Simulation summary

Compound; System; Method; Remark; Energy of the final state relative to the neutral passivated site alone and a hole at the valence edge of Si0.75Ge0.25 [eV]
Si₂Ge≡Si• defect at a HfO2/SiO2 dielectric on Si0.75Ge0.25(001) pseudomorphic to Si; 0.4 Å into the Si0.75Ge0.25 from interface 1, the upper (001) face of Si0.75Ge0.25 against SiO2, total charge +1, reaction: Si-H → bare Si + H in a nearby bond; HSE06; "one path at one site in one model; the products have a lower arrangement; this method missed its lab check"; 1.95
Si dangling bond, Si_3 backbonds, near the SiO2/Si0.75Ge0.25(001) interface with Si0.75Ge0.25 pseudomorphic to Si; 0.8 Å into the Si0.75Ge0.25 from interface 2, total charge +1, reaction: Si-H → bare Si + H in a nearby bond; HSE06; "one path at one site in one model; the products have a lower arrangement; this method missed its lab check"; 1.86